LuCu2 [Imma] ((110) top surface, current along [1-11], single crystal with fully diffuse surfaces) was studied in r2SCAN + a Boltzmann size-effect model (remark: not checked against measurements; its bulk resistivity comes from a calculation that missed its lab check), where its thin-film resistivity at 295 K (5 nm thick) equals 42.3 μΩ cm, its thin-film resistivity at 295 K (10 nm thick) equals 31.9 μΩ cm and its thin-film resistivity at 295 K (20 nm thick) equals 26.7 μΩ cm.

platinum cobalt oxide (CoPtO$_{2}$) [R$\bar{3}$m] (Fuchs–Sondheimer p = 0, no grain-boundary scattering, averaged over orientations) was studied in r2SCAN + a Boltzmann size-effect model (remark: not checked against measurements; its bulk resistivity comes from a calculation that missed its lab check), where its thin-film resistivity at 295 K (5 nm thick) equals 17600 μΩ cm, its thin-film resistivity at 295 K (10 nm thick) equals 10000 μΩ cm, its thin-film resistivity at 295 K (20 nm thick) equals 6080 μΩ cm and its thin-film resistivity at 295 K (50 nm thick) equals 3540 μΩ cm.